Simulation summary

crystal & case & functional & remark & site-projected s spin magnetisation (PAW sphere) [electrons] & n$_{p}$↑ − n$_{p}$↓ within the atomic PAW sphere [electrons] & d contribution to the atomic spin moment inside the PAW sphere [electrons] \\
\hline
amorphous 5:1:6 indium-gallium-zinc oxide & In atom (neighbours O at 2.04, 2.08, 2.12, 2.25 and 2.25 Å; nearest metal Zn at 3.03 Å; 4.82 Å from the defect) at an O vacancy holding one H (charge 0; as H on metal; the missing O was bonded to 2 In and 2 Zn; nearest metals In at 1.6 Å, In at 2.1 Å, Zn at 2.3 Å, Zn at 3.1 Å and Zn at 3.5 Å) & HSE06 on r2SCAN geometries & a learned potential made the glass; it may ionize in a larger cell; this form is never the stable one in HSE06 & 0.003 & 0.002 & 0.000 \\